Calculated properties

Calculations on Ce-substituted rutile GeO$_2$ (P42/mnm) ([Ce] = 1.5×10²¹ cm⁻³, 4.17% of Ge sites) (periodic array of neutral dopants, at the undoped r2SCAN lattice, site symmetry mmm, no spin-orbit coupling) with LAK on r²SCAN geometries (remark: not checked against measurements; another form is close in energy, and other methods may prefer it) yield a calculated mean energy of the lowest Ce f level in the gap (above the valence band edge) of 2.68 eV, a calculated bottom of the lowest Ce f level in the gap (above the valence band edge) of 2.68 eV, a calculated top of the lowest Ce f level in the gap (above the valence band edge) of 2.68 eV, a filling of the lowest Ce f level in the gap of 0.0 % and a share on Ce of the lowest Ce f level in the gap of 99 %.